Computed values

1. rhombohedral K3RbCdP2 in R3m, no. 160: DFT-PBEsol electron effective mass m* 0.27 m₀
2. orthorhombic Sr2Ag2SeTeF2 in Cmm2, no. 35: DFT-PBEsol electron effective mass m* 0.22 m₀
3. triclinic C7H7IN2O in P-1, no. 2: vdW-DF3-opt2 electron effective mass m* 2.88 m₀
4. tetragonal ordered Cs0.5Na0.5Br in P4/nmm, no. 129, biaxial ε∥ = -0.75%, (001) plane: DFT-PBEsol electron effective mass m* 0.35 m₀
5. triclinic C10H24Cu2N4O8 in P-1, no. 2, under 2 GPa pressure: HISS (remark: not the ground state; doubtful: the k-points may have missed a band edge, or a crossing of bands) electron effective mass m* 6.43 m₀
6. monoclinic Sc2Ge2O7 in C2/c, no. 15: mBJ electron effective mass m* 3.23 m₀
7. trigonal BaRhO6Br in P312, no. 149: MS2 electron effective mass m* 1.88 m₀
8. orthorhombic TiGeO4 in Cmmm, no. 65, at the lattice parameters of ZrGeO4: DFT (LDA) electron effective mass m* 0.42 m₀
9. LiCd2GaS4 in I-4, +1.5% biaxial strain in the (001) plane: DFT-PBEsol electron effective mass m* 0.20 m₀
10. zinc-blende Si0.5Ge0.5 in F-43m, no. 216, [001] axis strained uniaxially by +2%: DFT (LDA) electron effective mass m* 0.26 m₀
11. trigonal RbCrS2O8 in P-3, no. 147, sheared by +2.4% between the [0001] and [1-100] axes: hybrid DFT (HSE06) (remark: doubtful) electron effective mass m* 7.32 m₀
12. orthorhombic CsGaTe2 in Ama2, no. 40, sheared by +1.5% between the [100] and [001] axes: HLE17 electron effective mass m* 1.15 m₀